Calculated properties

Co2CaAs2 (space group I4/mmm) by PET-OMat-S (machine-learned potential) -> volume 16.5 Å³/atom